{"formula": "α-cristobalite SiO2(101) with 4.9 single silanols per nm²", "case": "N atom (in C6H19GaN3; bonded to H, 2 C and Ga; donating an H bond to O) of reacted Ga(NMe2)3 (turned into C6H19GaN3 (with H from the slab, on O)), coverage 0.61 per nm²", "xc": "HSE06 ΔSCF on r2SCAN+rVV10 geometries", "remark": "not checked against measurements; other products may be lower", "core-level N 1s binding-energy shift (relative to N bonded to 2 C and Ga in gaseous Ga(NMe2)3) [eV]": 2.94}
{"formula": "(2×2) phase of fcc-site O on Ir(111) at 1/4 ML coverage", "case": "N atom (in C6H19N3Si; bonded to 2 C and Si, and to Ir of the surface) of reacted SiH(NMe2)3 (rearranged), areal coverage of 0.98 per square nanometer", "xc": "RPBE ΔSCF on r2SCAN+rVV10 geometries", "remark": "not checked against measurements; other products may be lower", "core-level N 1s binding-energy shift (relative to N bonded to 2 C and Si in gaseous SiH(NMe2)3, after adding the adsorbate-free surface's work function) [eV]": 1.16}
{"formula": "beta-Si3N4", "case": "defect pair of a C substitutional on Si and a C substitutional on Si (CSi–CSi), charge -2, atom: N with 2 Si at 1.62 Å, 2.7 Å from the defect", "xc": "r2SCAN ΔSCF", "remark": "such values missed their lab check", "core-level N 1s binding-energy shift (relative to the same site in the perfect crystal) [eV]": -3.40, "core-level N 1s binding-energy shift (relative to the mean over N's sites in the perfect crystal) [eV]": -3.29, "initial-state part of the N 1s shift (relative to the same site in the perfect crystal) [eV]": -3.25, "final-state (screening) part of the N 1s shift (relative to the same site in the perfect crystal) [eV]": -0.15}
{"formula": "bare m-HfO2(-111) surface", "case": "N atom (bonded to 2 C, and to Hf of the surface) of intact adsorbed pyridine, areal coverage of 0.76 per square nanometer", "xc": "r2SCAN ΔSCF on r2SCAN+rVV10 geometries", "remark": "not checked against measurements", "core-level N 1s binding-energy shift (relative to N bonded to 2 C in gaseous pyridine) [eV]": 0.72, "initial-state part of the N 1s shift (relative to N bonded to 2 C in gaseous pyridine) [eV]": 2.17, "final-state (screening) part of the N 1s shift (relative to N bonded to 2 C in gaseous pyridine) [eV]": -1.45}
{"formula": "clean AlN(10-10) surface", "case": "N atom (bonded to 2 C and Si) of intact adsorbed SiH(NMe2)3, areal coverage of 1.08 per square nanometer", "xc": "PBEsol ΔSCF on r2SCAN+rVV10 geometries", "remark": "not checked against measurements; at best metastable, as a reacted form is lower", "core-level N 1s binding-energy shift (relative to N bonded to 2 C and Si in gaseous SiH(NMe2)3) [eV]": 1.30}
{"formula": "wurtzite GaN", "sg": "P6_3mc, No. 186", "case": "defect pair of a Ge substitutional on Ga and a missing N atom (GeGa–VN), charge 0, atom: N with 3 Ga at 1.93 to 1.96 Å and 1 Ge at 1.98 Å, 2.0 Å from the defect", "xc": "PBEsol ΔSCF on r2SCAN geometries", "remark": "such values missed their lab check", "core-level N 1s binding-energy shift (relative to the perfect crystal) [eV]": -0.17}
{"formula": "Ru(0001) with one fcc-bound H atom per top-layer Ru atom", "case": "N atom (bonded to H, 2 C and Hf) of intact adsorbed Hf(NMe2)4, areal coverage of 0.99 per square nanometer", "xc": "r2SCAN ΔSCF on r2SCAN+rVV10 geometries", "remark": "not checked against measurements; partly dissociated, with a bond stretched by over 18%; a bond of the surface opens", "core-level N 1s binding-energy shift (relative to N bonded to 2 C and Hf in gaseous Hf(NMe2)4, after adding the adsorbate-free surface's work function) [eV]": 1.32, "initial-state part of the N 1s shift (relative to N bonded to 2 C and Hf in gaseous Hf(NMe2)4, after adding the adsorbate-free surface's work function) [eV]": 2.66, "final-state (screening) part of the N 1s shift (relative to N bonded to 2 C and Hf in gaseous Hf(NMe2)4, after adding the adsorbate-free surface's work function) [eV]": -1.34}
{"formula": "c-Si", "case": "defect pair of an interstitial N atom and an interstitial N atom (N_i–N_i), charge 0, atom: N with 3 Si at 1.73 to 1.76 Å, part of the defect", "xc": "r2SCAN ΔSCF", "remark": "such values missed their lab check; one k-point can split like atoms by about 0.3 eV", "core-level N 1s binding-energy shift (relative to N on Si's site at charge -1) [eV]": -0.11, "initial-state part of the N 1s shift (relative to N on Si's site at charge -1) [eV]": -0.62, "final-state (screening) part of the N 1s shift (relative to N on Si's site at charge -1) [eV]": 0.51}
{"formula": "O-covered Mo(110) (0.50 ML, threefold sites, 2×1)", "case": "N atom (bonded to 2 C and Hf; one of 2 alike) of intact adsorbed Hf(NMe2)4, areal coverage of 0.89 per square nanometer", "xc": "r2SCAN ΔSCF on r2SCAN+rVV10 geometries", "remark": "not checked against measurements; partly dissociated, with a bond stretched by over 18%; at best metastable, as a reacted form is lower; the hole is probably overscreened in this small cell", "core-level N 1s binding-energy shift (relative to N bonded to 2 C and Hf in gaseous Hf(NMe2)4, after adding the adsorbate-free surface's work function) [eV]": 0.10, "final-state (screening) part of the N 1s shift (relative to N bonded to 2 C and Hf in gaseous Hf(NMe2)4, after adding the adsorbate-free surface's work function) [eV]": -1.39}
{"formula": "Si3N4 on polar Al0.25Ga0.75N surfaces", "case": "N atom (bonded to 1 H at 1.04 Å, 2 Si at 1.78 to 1.89 Å and 1 Ga at 2.17 Å; 1.5 Å into the amorphous Si3N4 from the interface at the metal face (0001) of Al0.25Ga0.75N) in a stack", "xc": "PBEsol ΔSCF on HSE06 geometries", "remark": "atoms' shifts narrowly missed their lab check; one small model of the interface; includes this model's interface dipole", "core-level N 1s binding-energy shift (relative to the mean line inside the Al0.25Ga0.75N) [eV]": 1.25, "initial-state part of the N 1s shift (relative to the mean line inside the Al0.25Ga0.75N) [eV]": 0.75, "final-state (screening) part of the N 1s shift (relative to the mean line inside the Al0.25Ga0.75N) [eV]": 0.50}
{"formula": "SiO2 film on Si3N4", "case": "N atom (bonded to 3 Si at 1.68 to 1.76 Å; 3.8 Å from the defect's centre; 3.7 Å into the amorphous Si3N4 from the interface) at a Si dangling bond (backed by two N and one O) (charge -1; 0.2 Å into the amorphous Si3N4 from the interface) in a stack", "xc": "PBEsol ΔSCF on HSE06 geometries", "remark": "atoms' shifts narrowly missed their lab check; one small model of the interface", "core-level N 1s binding-energy shift (relative to the same atom without the defect) [eV]": -0.78, "initial-state part of the N 1s shift (relative to the same atom without the defect) [eV]": -0.84, "final-state (screening) part of the N 1s shift (relative to the same atom without the defect) [eV]": 0.06}